Computed values

| Compound | Theory | Remark | E$_{bind}$ [meV/Å^2] | Interlayer distance d [Å] | Interface dipole [eV] |
|---|---|---|---|---|---|
| Mo$_{x}$W$_{1-x}$Se$_{2}$ (x = 0.5)/MoSSe van der Waals heterostructure | r2SCAN+rVV10 | - | 17.5 | 3.54 | 0.0135 |
| ZrS3 on phosphorene | r2SCAN+rVV10 | - | 17.1 | 3.44 | -0.0754 |
| HfSSe/MoSSe van der Waals heterostructure | r2SCAN+rVV10 | - | 15.7 | 3.51 | 0.0553 |
| ZrSe$_{2}$/Mo$_{x}$W$_{1-x}$S$_{2}$ (x = 0.25) van der Waals heterostructure | r2SCAN+rVV10 | - | 15.6 | 3.42 | 0.0410 |
| BiTeI/MoS$_{2}$ van der Waals heterostructure | r2SCAN+rVV10 | - | 13.4 | 3.55 | -0.0659 |
| SrFI on Mo0.5W0.5S2 | r2SCAN+rVV10 | - | 12.2 | 3.61 | -0.0858 |
| phosphorene/Bi$_{2}$Te$_{2}$S van der Waals heterostructure | r2SCAN+rVV10 | - | 16.6 | 3.52 | 0.0526 |
| BiI3 on InSe | r2SCAN+rVV10 | - | 10.0 | 3.66 | -0.00808 |
| Mg(OH)$_{2}$/GaGeTe van der Waals heterostructure | r2SCAN+rVV10 | - | 12.3 | 2.66 | -0.139 |
| In2Se3-tet on Bi2Te3 | r2SCAN+rVV10 | - | 12.6 | 3.60 | 0.000606 |
| LaOI/SbI$_{3}$ van der Waals heterostructure | r2SCAN+rVV10 | - | 9.27 | 3.81 | -0.0213 |
| WTe$_{2}$/MoTeS van der Waals heterostructure | r2SCAN+rVV10 | unreliable, as it has next to no gap | 18.1 | 3.56 | -0.229 |
| InSe/ZrNI van der Waals heterostructure | r2SCAN+rVV10 | - | 13.0 | 3.64 | 0.0893 |
| PtSeTe/MoTeSe van der Waals heterostructure | r2SCAN+rVV10 | - | 16.1 | 3.64 | -0.110 |
| MoSe2 on BiTeI | r2SCAN+rVV10 | - | 13.3 | 3.62 | 0.0227 |
| InOBr/ZrS$_{2}$ van der Waals heterostructure | r2SCAN+rVV10 | - | 10.9 | 3.36 | -0.0629 |